According to PBEsol, the (100) surface of Cd5SSe4 (space group I-4) (9.5 Å film) has a specific surface energy of 0.6 J/m2.
According to v2-sregTM, tetragonal intermetallic Mg3RhCu2 (space group P4/mmm) has a calculated E_gap of 0.0 eV.
According to r²SCAN+D4+SOC, the (10-10) surface of AuBi2Sb (space group R-3m) (7.4 Å film) (remark: doubtful: it includes the strain energy of another functional's geometry) has a specific surface energy of 0.5 J/m2.
At the optPBE-vdW level, the (100) surface of Mg2MnSe3 (space group Imm2) (4.2 Å film) (remark: not the ground state) shows a VBM depth below vacuum of 5.6 eV.
At the HSE06 level, tetragonal ScCuOS (space group P4/nmm) shows a calculated minimum vertical band gap of 2.641 eV.
According to r2SCAN, a substitutional lutetium impurity at the molybdenum site (Lu_Mo) in D019 MoIr3 (1 out of 6) has a substitution energy E_sub of -1.2 eV.
According to r2SCAN, cubic intermetallic TiW2Mn (space group F-43m) has an elastic tensor component C44 of 82.76 GPa, a Poisson's ratio (Voigt–Reuss–Hill average) of 0.324, a polycrystalline longitudinal sound velocity of 5.352 km s⁻¹, a polycrystalline shear wave velocity of 2.730 km s⁻¹ and a Debye temperature derived from elastic moduli of 373.4 K.
According to r2SCAN, Mg3ZnLa4Sn4 (space group C2/m) has a polycrystalline shear wave velocity of 2.449 km s⁻¹ and a Debye temperature derived from elastic moduli of 265.0 K.